First-principles data

We ran HSE06 on r²SCAN geometries on an In atom (with a share of the trapped electrons; neighbours O at 2.09, 2.15, 2.22 and 2.28 Å; nearest metal In at 2.68 Å; 4.54 Å from the defect) at an O vacancy holding one H (charge -1; as H on metal; the missing O was bonded to 1 In, 1 Ga and 1 Zn; nearest metals Ga at 1.8 Å, Zn at 1.9 Å, In at 2.6 Å, Ga at 2.8 Å and Ga at 3.4 Å) in low-density amorphous InGaZnO4 (5.53 g/cm³) (remark: such values missed their lab check, which had only other elements; a learned potential made the glass; metals trap two of the electrons, and in HSE06 such forms are almost never as stable as charge +1) and found that its indium-115 quadrupolar coupling C_Q is -254 MHz and its ηQ is 0.58.
We ran HSE06 on r²SCAN geometries on an In atom (bonded to 5 O; 3.18 Å from the defect) at interstitial H (charge +1; as a hydroxyl; nearest metals Zn at 2.5 Å, In at 2.7 Å, In at 2.8 Å, In at 3.2 Å and In at 3.2 Å) in amorphous oxide with a metal composition of In:Ga:Zn = 2:1:1 (remark: such values missed their lab check, which had only other elements; a learned potential made the glass) and found that its indium-115 quadrupolar coupling C_Q is -110 MHz.